According to DFT-r2SCAN, CaInAlCl$_{6}$ (space group P312) has an enthalpy of formation of -1.90 eV per atom. At the PET-OMAD-S (machine-learned potential) level, TaIr$_{2}$In (space group I4/mmm) shows an enthalpy of formation of -0.35 eV per atom. At the r2SCAN+D3(BJ) level, Zr$_{4}$S$_{5}$Se$_{3}$ (space group Pm) shows an enthalpy of formation of -1.77 eV per atom. At the r2SCAN+SOC level, Nb$_{5}$Ir (space group Cmmm) shows an enthalpy of formation of -0.28 eV per atom. According to DFT-PBEsol, Ti2ZrMoC4 (space group Pmmm) has an enthalpy of formation of -0.69 eV per atom. At the DFT-HSE06 level, Mn$_{6}$Se$_{4}$TeS (space group Cm) (remark: doubtful: it includes the strain energy of another functional's geometry) shows an enthalpy of formation of -0.98 eV per atom. At the MS-PBEl level, ScNaF$_{4}$ (space group P4/mmm) shows an enthalpy of formation of -3.45 eV per atom. At the vdW-DF3-opt2 level, InGa$_{4}$P$_{5}$ (space group R3m) (remark: doubtful: it includes the strain energy of another functional's geometry) shows an enthalpy of formation of -0.33 eV per atom.